With r²SCAN+SOC, we obtain for ZrMg6O8 [Fm-3m] a r2SCAN+SOC band gap of 5.30 eV.
Calculations on KTlS2H2 [I4/m] with r²SCAN+SOC yield a r2SCAN+SOC band gap of 2.10 eV.
Calculations on C16H12Cl2O3 [Cc] with r²SCAN+SOC yield a r2SCAN+SOC band gap of 2.89 eV.
With r²SCAN+SOC, we obtain for PaCa2Cs3O6 [C2/m] a r2SCAN+SOC band gap of 2.99 eV.
Calculations on C19H25NO8 [P1] with r²SCAN+SOC yield a r2SCAN+SOC band gap of 3.41 eV.
With r²SCAN+SOC, we obtain for sulvanite-type TaCu3S4 a r2SCAN+SOC band gap of 2.04 eV. Experimentally, TaCu3S4 (P-43m) has a band gap of 2.75 eV (sulvanite).
With r²SCAN+SOC, we obtain for SnTl2K2Cl6 [C2/m] a r2SCAN+SOC band gap of 2.77 eV.
With r²SCAN+SOC, we obtain for Al2SiSe [I-42d] a r2SCAN+SOC band gap of 1.45 eV.
With r²SCAN+SOC, we obtain for PdRb2FrF5 [P4/mbm] a r2SCAN+SOC band gap of 2.66 eV.
Calculations on BiLaK2Te4 [P2/m] with r²SCAN+SOC yield a r2SCAN+SOC band gap of 1.17 eV.
Calculations on SrBa2Li4As4 [Immm] with r²SCAN+SOC yield a r2SCAN+SOC band gap of 0.28 eV.
With r²SCAN+SOC, we obtain for ordered RbSe0.5S0.5 [Cmcm] a r2SCAN+SOC band gap of 1.35 eV.
With r²SCAN+SOC, we obtain for C8H17NSSi [P-1] a r2SCAN+SOC band gap of 3.01 eV.
Calculations on NaRb2Br3 [C2/c] with r²SCAN+SOC yield a r2SCAN+SOC band gap of 4.62 eV.
With r²SCAN+SOC, we obtain for CuK2SbCl6 [P1] a r2SCAN+SOC band gap of 1.92 eV.
With r²SCAN+SOC, we obtain for CsAsF4 [P21] a r2SCAN+SOC band gap of 5.22 eV.
With r²SCAN+SOC, we obtain for Lu2SiAt2 [R-3m] a r2SCAN+SOC band gap of 0.00 eV.
With r²SCAN+SOC, we obtain for TlHF2 [I4/mcm] a r2SCAN+SOC band gap of 3.67 eV.
Calculations on K3Rb2AtO6 [C2/m] with r²SCAN+SOC yield a r2SCAN+SOC band gap of 1.58 eV.
With r²SCAN+SOC, we obtain for ordered AgI0.25Br0.5Cl0.25 [I-42m] a r2SCAN+SOC band gap of 1.51 eV.
Calculations on CuAu-ordered In0.5Ga0.5P [P-4m2] with r²SCAN+SOC yield a r2SCAN+SOC band gap of 1.33 eV. In the lab, In0.5Ga0.5P (alloy, F-43m) shows a band gap of 1.98 eV.
With r²SCAN+SOC, we obtain for NaRb2OBr [P4/mmm] a r2SCAN+SOC band gap of 1.42 eV.
Calculations on Zn4OF6 [P42/nmc] with r²SCAN+SOC yield a r2SCAN+SOC band gap of 3.56 eV.
With r²SCAN+SOC, we obtain for Na6O9Se2 [Fm-3m] a r2SCAN+SOC band gap of 2.20 eV.